First-principles data

Within HSE06 hybrid DFT, the (100) surface of RbBaBr3 [Pmmn] (7.3 Å film) is found to have an ionisation energy of 6.21 eV.